First-principles data

When the (001) surface of rock-salt NbC (space group Fm-3m) (8.9 Å film) is calculated with SevenNet-0 (machine-learned potential), the surface energy is 1.44 J/m^2. In experiments on NbC (Fm-3m), the mean surface energy is 2.35 J/m².
We ran PET-OMat-S (machine-learned potential) on Heusler FeCo2In(110) (space group Fm-3m, no. 225) (thickness t = 8.3 Å) and found that its surface energy is 1.54 J/m^2.
When the (010) surface of MgZnO2 (space group C2/m) (6.0 Å film) is calculated with SevenNet-0 (machine-learned potential), the surface energy is 1.71 J/m^2.
We ran PBE+D4 on the (010) surface of SrGa2In2 (space group Imm2) (7.3 Å film) (remark: doubtful: it includes the strain energy of another functional's geometry) and found that its surface energy is 0.67 J/m^2.